In the lab, MgO (Fm-3m) shows a density of 3.58 g/cm³ (magnesia) and a cohesive energy of 1000 kJ/mol, or 5.182 eV per atom (enthalpy of atomization). According to DFT-r2SCAN, MgO has a density of 3.60 g/cm³, an energy above competing phases of -1570 meV/atom and a cohesive energy of 5.25 eV/atom.
At the FDTD level, perovskite NaMoO3 (thickness: 50) shows a share of daylight passed of 73.2 %, a share of sunlight's power passed of 43.9 % and a selectivity of 1.67.
According to G₀W₀@HSE06, with HSE06's spin-orbit coupling, KNa2Bi in Fm-3m, No. 225 has an inversion energy by G0W0 with spin-orbit coupling (negative if inverted) of 0.34 eV and a theoretical gap at the same point by G0W0 without spin-orbit coupling of 0.95 eV.
According to DFT-HSE06, LiMnSiO4 in P2_12_12_1, No. 19 (element: Li, share: 35) has a mean voltage for removing all the Li, by HSE06 with that share of exact exchange of 5.04 V.
According to PBE+D3, POF3 in P-3m1, No. 164 (parts: molecules) has a volume in PBE+D3 of 15.80 Å³ per atom, a lattice energy in PBE+D3 of 38.9 kJ/mol and a lattice energy in PBE+D3, without its dispersion term of 12.0 kJ/mol.